CaPd4Bi2 (No. 136)
functional: r2SCAN
computed energy gap: 0.00 eV

VFePt6 (P4/mmm)
functional: r2SCAN
Fermi-level density of states g(EF) in the presence of SOC: 0.72 per eV per atom
binding energy per atom relative to free atoms (SOC included): 5.42 eV atom⁻¹

Sc3Ag2Sn4 (No. 12)
functional: r2SCAN
unscreened Drude plasma energy: 3.34 eV
lowest unscreened intraband plasma energy over electric-field directions: 1.95 eV
lowest plasmon energy ħω_pl: 13.54 eV
fraction of incident sunlight absorbed by an opaque specimen: 43 %
fraction of daylight transmitted by a 10-nm-thick film: 22 %
spectral width of the hyperbolic regime: 0.00 eV

MgCo(OH)2Cl2 (No. 156)
functional: r2SCAN+U+rVV10
Co local moment: 2.61 μ_B

Ba2Ag3Zn2 (No. 12)
functional: r2SCAN
real relative permittivity (n² − k²) at 633 nm: -7.5
ε″(633 nm): 14

FeCm3O6 (Cmc21)
functional: r2SCAN+U
minimum Fe–O interatomic distance: 1.88 Å
minimum Cm–O interatomic distance: 2.29 Å

AgPdCl2F4 (P-1)
functional: r2SCAN
stiffness coefficient c24: -3.2 GPa
stiffness coefficient c25: -7.3 GPa
stiffness coefficient c26: 1.0 GPa
stiffness coefficient c34: -15.1 GPa
stiffness coefficient c35: -2.9 GPa
stiffness coefficient c36: -2.1 GPa

BaRh2GaAs (No. 107)
functional: r2SCAN
CIELAB lightness L*: 73
a* (CIELAB colour): 8
yellowness (b*): 1
chroma C*: 8

CaAu2Sn3 (No. 12)
functional: r2SCAN
spectral reflectance R(λ) at 450 nm: 60 %
spectral reflectance R(λ) at 550 nm: 64 %
spectral reflectance R(λ) at 633 nm: 62 %
spectral reflectance R(λ) at 650 nm: 62 %

Hf4AlP (No. 97)
functional: r2SCAN
CIELAB lightness L*: 75
a* (CIELAB colour): -1
yellowness (b*): 2
chroma C*: 3

LaCo3Ge2 (No. 194)
functional: r2SCAN
Fermi-level DOS projected onto La 5d orbitals (per eV per La atom): 0.57
Fermi-level DOS projected onto La 4f orbitals (per eV per La atom): 0.081
Fermi-level DOS projected onto Co 3d orbitals (per eV per Co atom): 1.36
Fermi-level DOS projected onto Ge 4s orbitals (per eV per Ge atom): 0.022
Fermi-level DOS projected onto Ge 4p orbitals (per eV per Ge atom): 0.25

ScTiIr2 (P4/mmm)
functional: r2SCAN
average interband ε₂ between 800 and 2500 nm: 18

CsNi(CN)2Br (No. 139)
functional: r2SCAN
Br quadrupolar coupling constant CQ (absolute value): 140 MHz
highest pure quadrupole resonance frequency of bromine: 70.1 MHz

CuCr5S8 (No. 216)
functional: r2SCAN
Im ε_inter at ħω = 3 eV: 9.0
Im ε_inter at ħω = 5 eV: 6.8

Cs2RbFe(CN)6 (No. 14)
functional: r2SCAN
magnetic moment per atom: 0.06 μB/atom

C14H16F3NO2 (No. 2)
functional: r2SCAN+rVV10
E_form: -0.39 eV atom⁻¹